First-principles data

- CuTbO2 in P6_3/mmc, #194, temperature: 1200: PET-OMat corrected by r2SCAN, by classical dynamics at 300 K linear thermal expansion at 300 K in dynamics under a potential corrected by DFT 4.1 10⁻⁶/K
- YLaSi2O7 in C2, #5, temperature: 1200: PET-MAD corrected by r2SCAN, by classical dynamics at 300 K linear thermal expansion at 300 K in dynamics under a potential corrected by DFT 4.3 10⁻⁶/K
- tetragonal VLaO4 in I4_1/amd, #141, temperature: 1200: PET-MAD corrected by r2SCAN, by classical dynamics at 300 K linear thermal expansion at 300 K in dynamics under a potential corrected by DFT 4.7 10⁻⁶/K